Computed values

- the aqueous cleavage of the Si-Si bond of SiF3-SiH3 (a cluster model of silicon) by HF, 3 further explicit waters, etchant at 1 mol/L, associative path: LC-ωPBE-D3(BJ)/SMD//B3LYP-D4 (remark: this method missed its lab check; a lower path may exist) Gibbs energy barrier at 25 °C (largest rise from the reactants or any minimum reached first) 121.4 kJ/mol, log10 of the Eyring rate per bond in s⁻¹ (25 °C, 1 mol/L of etchant) -8.5
- amorphous InGaZnO4, O atom (bonded to 2 In and 1 Zn at 1.94 to 2.13 Å), defect-free, quenched sample 2: LAK on r²SCAN geometries (remark: such values missed their lab check; a learned potential made the glass) quadrupole coupling C_Q of ¹⁷O 5.00 MHz
- MoOCl4 adsorbed on amorphous HfO2 with 6.7 OH per nm², coverage 0.84 per nm², intact: r²SCAN+rVV10 (remark: one small patch, and a learned potential made the glass; at best metastable, as a reacted form is lower in r2SCAN+rVV10; a bond of the surface opens) shortest bond from adsorbate Cl to surface Hf 2.86 Å, shortest bond from adsorbate Mo to surface O 1.84 Å, shortest hydrogen bond (O-H···Cl, from the surface's H to the acceptor) 1.96 Å, largest change in Mo-Cl bond length on adsorption 0.328 Å, largest change in Mo-O bond length on adsorption 0.027 Å
- amorphous In-Ga-Zn-O (In:Ga:Zn = 1:1:2), nearest metal to an H on metal at an O vacancy holding one H (charge +1): r²SCAN ΔSCF (remark: not checked against measurements; a learned potential made the glass; without the cell's charged background, about 0.2 eV higher per unit of positive charge; some sites include a lasting rearrangement of the glass) core-level Ga 2p binding-energy shift (relative to its element's mean in the defect-free film, mean over 5 sites where that is Ga) 0.30 eV, core-level Ga 2p binding-energy shift (relative to its element's mean in the defect-free film, lowest of 5 sites where that is Ga) 0.02 eV, core-level Ga 2p binding-energy shift (relative to its element's mean in the defect-free film, highest of 5 sites where that is Ga) 0.60 eV, core-level Zn 2p binding-energy shift (relative to its element's mean in the defect-free film, mean over 9 sites where that is Zn) 0.29 eV, core-level Zn 2p binding-energy shift (relative to its element's mean in the defect-free film, lowest of 9 sites where that is Zn) -0.30 eV, core-level Zn 2p binding-energy shift (relative to its element's mean in the defect-free film, highest of 9 sites where that is Zn) 0.55 eV
- amorphous gallium zinc oxide with an atomic Ga:Zn ratio of 1:5, Zn atom (with a share of the trapped electrons; neighbours O at 2.02, 2.06 and 2.17 Å; nearest metal Zn at 2.51 Å; 3.29 Å from the defect) at an O vacancy holding one H (charge -1; as H on metal; the missing O was bonded to 4 Zn; nearest metals Zn at 1.8 Å, Zn at 1.8 Å, Zn at 2.2 Å, Zn at 2.7 Å and Zn at 3.3 Å): HSE06 on r²SCAN geometries (remark: such values missed their lab check; a learned potential made the glass; metals trap two of the electrons, and in HSE06 such forms are almost never as stable as charge +1; the sign means little, as η is near 1) quadrupole coupling C_Q of ⁶⁷Zn 20.2 MHz, field-gradient asymmetry η 0.91
- Sr$_{3}$Ti$_{2}$O$_{7}$ member of the Ruddlesden-Popper homologous series, (001) film at -1% biaxial strain, space group I4/mmm, the ideal Ruddlesden-Popper cell's axes a ≤ b, single domain at 0 K and fixed strain: r²SCAN+rVV10 with PBEsol's Born charges and ε∞ (remark: this method missed its lab check) mean static permittivity 63.9, static permittivity normal to the film 30.8, static permittivity along a 80.4, static permittivity along b 80.4, static permittivity along c 30.8
- H interstitial in amorphous In-Ga-Zn-O (In:Ga:Zn = 3:2:1), mean over 4 sites with 2 In + 1 Zn around the hydroxyl's O: HSE06 (remark: a learned potential made the glass; not checked against measurements) lowest single-hop barrier (charge +1, the proton moves to another O) 0.67 eV
- 4H-SiC, N$_{\mathrm{C}}$-N$_{\mathrm{C}}$ pair, 4H polytype, charge 0, Cs symmetry, local vibrational mode: the 2nd highest of 2, in a phonon gap: RPBE at r²SCAN's lattice (remark: its lab check passed, but had no case like this) harmonic wavenumber 653 cm-1
- orthorhombic GeSe, P$_{\mathrm{Ge}}$ center, in the growth that favours it most, with chemical potentials relative to the elements of -0.06 eV for P and 0 eV for Ge: r²SCAN+rVV10 with HSE06 band edges (remark: not checked against measurements) formation energy with Fermi level at valence band top (charge +1) 0.52 eV, formation energy with Fermi level at valence band top (charge 0) 1.57 eV, formation energy with Fermi level at valence band top (charge -1) 2.28 eV, formation energy with Fermi level in mid gap 1.20 eV
- initially bare NiAl(110), after adsorbing 26.0 O per nm², reaction H2O(g) → O(surface) + H2(g), 0.92 nm² cell: RPBE//r²SCAN+rVV10 (remark: r2SCAN+rVV10 missed its lab check; a rebuilt layer, which a real surface needn't reach) mean reaction energy (from zero up to this coverage) -1.02 eV
- rearranged form of fluorinated β-Ga2O3(010), with terminal F and bridging F, after replacing 2.2 O per nm² by 2 F each, 1.37 nm² cell: rev-vdW-DF2//r²SCAN+rVV10 (remark: a rebuilt layer, which a real surface needn't reach) shift of the vacuum level from the unmodified surface (against the potential deep in the slab) 0.23 eV
- surface-bound CN on the (10$\bar{1}$5) facet of ruthenium, 1.35 nm² cell: optB88-vdW//rev-vdW-DF2 (remark: the surface itself rearranges; a forced packing, past saturation) mean formation energy per adsorbate (17.7 per nm², against CH4(g), NH3(g) and H2(g)) 2.91 eV
- diamond cubic Si (space group Fd-3m), interstitial H, charge +1, no free-carrier scattering: PBEsol (partly with r²SCAN force constants) + T-matrix and Boltzmann transport (remark: the same calculation in r2SCAN missed its lab check on dopants that give free carriers; rough, as an atom is too loosely held to be harmonic; rough, as it relaxed to another structure than r2SCAN's; that move may be an artifact of one k-point; rough, as its distortion may be an artifact of one k-point) threshold defect concentration (lowering the lattice thermal conductivity at 300 K by 10%) 1.6e+19 cm⁻³, threshold defect concentration (lowering the lattice thermal conductivity at 300 K by 50%) 4e+20 cm⁻³
- clean h-La$_{2}$O$_{3}$(0001) surface, C atom (in C6H18HfN3; bonded to 3 H and N; one of 6 alike) of the adsorbed product of the step Hf(NMe2)4 → Hf(NMe2)3* + NMe2*, coverage 0.83 per nm²: r²SCAN+rVV10 (remark: the product may have lower forms) shortest bond length C-H 1.09 Å, longest bond length C-H 1.10 Å, bond length C-N 1.45 Å, height above the adsorbate-free surface's top heavy atom 4.5 Å
- Cu (space group Fm$\bar{3}$m), atomic nitrogen adsorbed on the (111) surface, unreconstructed, with the A step (close-packed, with a square microfacet), on the vicinal (557) surface with terraces 12.4 Å wide, one N per 7.6 Å of step, with N in the terrace's middle, in an fcc hollow, bonded to 3 Cu of the terrace: GGA-PBEsol height above the unrelaxed terrace 1.04 Å, shortest N-Cu distance 1.82 Å
- the gas-phase ion-pair formation e⁻ + TiCl2Br2 → TiClBr2⁺ + Cl⁻ + e⁻: ωB97M-V//ωB97X-D3(BJ) (remark: not checked against measurements) thermochemical threshold energy at 0 K 9.03 eV